First-principles data

formula & case & method & result \\
\hline
GaN:Mg,W (12.5 and 4.17 cat%, respectively), layered hexagonal structure with the layers fixed flat & stress-free, one quasi-random Ga40Mg6W2N48 cell & r2SCAN+rVV10 & mean Bader charge of Ga 1.69 e; mean Bader charge of Mg 1.71 e; mean Bader charge of W 2.52 e; mean Bader charge of N -1.73 e \\
GaN (wurtzite), Ca content 16.7% and Zr content 16.7% of cation sites & (0001) film at 0% biaxial strain, one quasi-random Ga32Ca8Zr8N48 cell & r2SCAN+rVV10 & mean Bader charge of Ga 1.63 e; mean Bader charge of Ca 1.45 e; mean Bader charge of Zr 2.27 e; mean Bader charge of N -1.70 e \\
GaN (wurtzite), Be content 12.5% and Si content 12.5% of cation sites & stress-free, one quasi-random Ga36Be6Si6N48 cell & r2SCAN+rVV10 & mean Bader charge of Ga 1.67 e \\
sphalerite-structure GaN:(Be,Zr) with 16.7 at.% Be and 16.7 at.% Zr relative to all cations & stress-free, one quasi-random Ga32Be8Zr8N48 cell & r2SCAN+rVV10 & mean Bader charge of Ga 1.62 e; mean Bader charge of Zr 2.27 e; mean Bader charge of Be 1.73 e; mean Bader charge of N -1.75 e \\
zinc blende GaN with Be on 8.33% of the cation sites and Hf on 8.33% of the cation sites & stress-free, one quasi-random Ga40Be4Hf4N48 cell & r2SCAN+rVV10 & mean Bader charge of Ga 1.64 e; mean Bader charge of Hf 2.31 e; mean Bader charge of Be 1.73 e; mean Bader charge of N -1.70 e \\